DFT results

crystal & symmetry & system & functional & elastic Debye temperature [K] & experiment \\
\hline
Rb2Zn2PAs & P-6m2, no. 187 & - & DFT-PBEsol & 270.3 & - \\
Ga3InP3Sb & Amm2, no. 38 & - & MACE-MPA-0 (machine-learned potential) & 309.4 & - \\
Sn2Ge3Si3 & R3m & - & DFT-PBEsol & 339.8 & - \\
FrKBr2 & R-3m, no. 166 & - & DFT-PBEsol & 118.0 & - \\
KCoSe2 & R3m & - & DFT-PBEsol & 309.9 & - \\
Cd2YSbO6 & R3, no. 146 & - & DFT-PBEsol & 439.5 & - \\
In2Al3P5 & Imm2, no. 44 & - & PET-MAD-S 1.6 (machine-learned potential) & 395.8 & - \\
MgGa2O4 & Cmcm, no. 63 & - & MACE-MPA-0+D3(BJ) (machine-learned potential) & 618.3 & - \\
Ba2Sr2P2O & I4/mmm, no. 139 & - & DFT-PBEsol & 284.1 & - \\
InGa3N2As2 & R3m, no. 160 & - & DFT-PBEsol & 287.4 & - \\
marcasite FeS2 & Pnnm, no. 58 & at 8 GPa & DFT-PBEsol & 757.3 & FeS2 (pyrite, Pa-3) at ambient pressure: Debye temperature 645 K (calorimetric) \\
LiZn2AlO4 & I-42m & - & DFT-PBEsol & 492.1 & - \\
InGa3Al2As6 & Pmm2, no. 25 & - & PET-OMAD-S (machine-learned potential) & 303.1 & - \\
K2Li2SeTe & P4mm, no. 99 & - & DFT-PBEsol & 237.5 & - \\
PbMgSSe & R3m, no. 160 & - & DFT-PBEsol & 267.0 & - \\
Ba3SnS4O & R3m, no. 160 & - & DFT-PBEsol & 185.4 & - \\
α-CdSO4 & - & at 2 GPa & DFT-PBEsol & 359.4 & - \\
Mo2GeSi3 & P4mm & - & DFT-PBEsol & 693.1 & - \\
CaPb2SnTe4 & P4/mmm, no. 123 & - & DFT-HSE06 & 201.9 & - \\
HgZn5S5Se & P3m1 & - & DFT-PBEsol & 288.5 & - \\
Cu2ZnTiS4 & I-42m & - & N12 & 305.2 & - \\
Y2NiZnSi2 & Pmm2, no. 25 & - & DFT-HSE06 & 407.7 & - \\
MgZr2Sn & P4/mmm, no. 123 & - & DFT-r2SCAN & 334.8 & - \\
Ag8BC3 & Pm-3m, no. 221 & - & PET-OMAD-S (machine-learned potential) & 277.8 & - \\